First-principles data

Formula; Space group; measured; Method; Remark; net spin moment [μB/atom]
K3Cr2P3S12; P21/c; -; BLYP; "it relaxed far from the starting structure; in its own antiferromagnetic order"; 0.00
PrNi5; P6/mmm, #191; -; BEEF-vdW; 4f moments left out; 0.26
B2 TiNi; Pm-3m; -; GGA-PBEsol; -; 0.00
haydeeite (Cu3Mg(OH)6Cl2); -; -; rev-vdW-DF2; -; 0.17
Sc5Pb3; P63/mcm; -; revTPSS; -; 0.00
C15 TmPt2; -; -; RPBE; 4f moments left out; 0.00
rocksalt EuTe; -; -; vdW-DF3-opt2; -; 3.50
L21 Co2MnSi; -; saturation moment per atom 1.25 μB (L2_1 Heusler); OFR2; -; 1.25
TbMnO3; Pnma, #62; -; HSEsol; "in its own antiferromagnetic order; 4f moments left out"; 0.00
PdCrO2 delafossite; -; -; r2SCAN0; in its own antiferromagnetic order; 0.00
orthorhombic CuGeO3; Pmma, #51; -; PBE0; in its own antiferromagnetic order; 0.00
B20 CoSi; P213, #198; -; BLYP; -; 0.00
NaVSi2O6 pyroxene; -; -; r2SCAN0; in its own antiferromagnetic order; 0.00
skutterudite CeFe4P12; -; -; revTPSS; -; 0.00
chalcopyrite AgFeSe2; I-42d; -; revPBE+D3; in its own antiferromagnetic order; 0.00
orthorhombic Fe7C3; Pnma, #62; -; r²SCAN; -; 1.50